Computed values

ordered In<sub>1.5</sub>Ga<sub>0.5</sub>O<sub>3</sub> (R3, No. 146), Cd at the Ga position, sublattice concentration 1/4; PBE; total spin magnetic moment of the cell: 1 μB; maximum local spin moment: 0.103 μB
InGa<sub>2</sub>PAs<sub>2</sub> (P3m1, No. 156), Se at the As position (next to 1 Ga and 3 In), 25% Se-doped; PBEsol (remark: doubtful); total spin magnetic moment of the cell: 0.205 μB; maximum local spin moment: 0.030 μB
FeAl2O4 (Fd-3m), Au substituting for Fe, 1 in 4; HSE03; total spin magnetic moment of the cell: 3 μB; maximum local spin moment: 3.858 μB
willemite-II Si3N4 (I-43d), C substituting for N, 12.5% C; PBE0 (remark: doubtful); total spin magnetic moment of the cell: 0.333 μB; maximum local spin moment: 0.138 μB
InAlAsP (Pmm2, No. 25), neutral P vacancy, 32-atom host supercell; PBE (remark: doubtful); total spin magnetic moment of the cell: 0.347 μB; maximum local spin moment: 0.018 μB
Ge<sub>4</sub>N<sub>4</sub>OS (Cm, No. 8), neutral Ge vacancy (4-fold site), 30-atom host supercell; LDA; total spin magnetic moment of the cell: 4 μB
ScAl<sub>2</sub>N<sub>3</sub> (P-3m1, No. 164), C at the N position (next to 1 Al and 4 Sc), sublattice concentration 1/18; BLYP (remark: doubtful); total spin magnetic moment of the cell: 0.938 μB
Cd5Se4Te (I-4m2), Bi substituting for Se (site 2 of 2), 25% Bi; PBE (remark: doubtful); total spin magnetic moment of the cell: 0.339 μB; maximum local spin moment: 0.137 μB
SnSSe (C2, No. 5), As at the Se position (site 2 of 2), sublattice concentration 1/8; PW91; total spin magnetic moment of the cell: 0.945 μB; maximum local spin moment: 0.183 μB
Bi<sub>2</sub>VAsO<sub>8</sub> (C2, No. 5), neutral vanadium on the Bi site (site 2 of 2), 24-atom host supercell; PBE; total spin magnetic moment of the cell: 2 μB
YNbO<sub>4</sub> (yttrium orthoniobate) (P2/c, No. 13), neutral native Y interstitial, 24-atom host supercell; PBEsol; total spin magnetic moment of the cell: 1 μB; maximum local spin moment: 0.181 μB
orthorhombic ZnSiN2 (Pna21), Al substituting for Si, 1 in 8; PBE (remark: doubtful: the moment doesn't fit the electron count, so bands are partly filled on this k-mesh); total spin magnetic moment of the cell: 0.856 μB; maximum local spin moment: 0.063 μB
TaVP<sub>2</sub> (C2, No. 5), Fe at the vanadium position (site 2 of 2), 16.7% Fe-doped; PBEsol (remark: doubtful: the moment doesn't fit the electron count, so bands are partly filled on this k-mesh); total spin magnetic moment of the cell: 1.862 μB; maximum local spin moment: 1.426 μB
Bi<sub>2</sub>Sb<sub>4</sub>Se<sub>2</sub>Te<sub>7</sub> (P1, No. 1), neutral Sb vacancy (site 3 of 4), 30-atom host supercell; PBEsol+D3(BJ) (remark: doubtful); total spin magnetic moment of the cell: 0.332 μB; maximum local spin moment: 0.101 μB
TlScS<sub>2</sub> (P6<sub>3</sub>/mmc, No. 194), Sn at the Sc position, +1% (0001) epitaxial strain, dopant fraction 1/8; PBEsol (remark: doubtful: the moment doesn't fit the electron count, so bands are partly filled on this k-mesh); total spin magnetic moment of the cell: 0.576 μB; maximum local spin moment: 0.092 μB
graphite (carbon) (P6<sub>3</sub>/mmc, No. 194), substitutional Li atom (site 1 of 2), sublattice concentration 1/48; rVV10 (remark: doubtful: the moment doesn't fit the electron count, so bands are partly filled on this k-mesh); total spin magnetic moment of the cell: 1.289 μB; maximum local spin moment: 0.171 μB
Ga<sub>5</sub>AlP<sub>3</sub>As<sub>3</sub> (P1, No. 1), neutral Al on the P site (site 3 of 3), 36-atom host supercell; r2SCAN+rVV10 (remark: doubtful: the moment doesn't fit the electron count, so bands are partly filled on this k-mesh); total spin magnetic moment of the cell: 0.561 μB; maximum local spin moment: 0.067 μB
w-boron nitride, Si at the B position, sublattice concentration 1/24; PBE (remark: doubtful); total spin magnetic moment of the cell: 0.156 μB; maximum local spin moment: 0.016 μB
CsCrS<sub>2</sub> (R-3m, No. 166), Br at the S position, sublattice concentration 1/14; vdW-DF-cx; total spin magnetic moment of the cell: 22 μB; maximum local spin moment: 3.356 μB
CdBr2, neutral Br vacancy in a sheet, 36-atom cell; PBEsol (remark: doubtful: a missing or small moment may come from starting with too little spin, or none); total spin magnetic moment of the cell: 0.000 μB; maximum local spin moment: 0.000 μB
Ba<sub>2</sub>ZrSnO<sub>6</sub> (P4/mmm, No. 123), N at the O position (next to 2 Sn), 8.33% N-doped; r2SCAN; total spin magnetic moment of the cell: 1 μB; maximum local spin moment: 0.564 μB
ferroelectric lithium metaniobate, W at the Nb position, sublattice concentration 1/8; SCAN (remark: doubtful); total spin magnetic moment of the cell: 0.333 μB; maximum local spin moment: 0.167 μB
ordered Hf<sub>0.75</sub>Zr<sub>0.25</sub>O<sub>2</sub> (Pmm2, No. 25), neutral Hf vacancy (site 2 of 2), 24-atom host supercell; PBE; total spin magnetic moment of the cell: 4 μB; maximum local spin moment: 0.644 μB
SnGeSiN<sub>4</sub> (Pm, No. 6), Ga at the Ge position (site 1 of 2), sublattice concentration 1/4; LAK; total spin magnetic moment of the cell: 1 μB; maximum local spin moment: 0.364 μB